Simulation summary

Formula  Symmetry  System  Functional  Shortest N-Co distance [Å]
Co  Fm-3m  pair of substitutional titanium (replacing cobalt) and interstitial nitrogen atoms, cell with 108 lattice sites, defect–defect distance 3.08 Å, 3 bridging host atoms, N 6-fold coordinated to Co  r²SCAN  1.86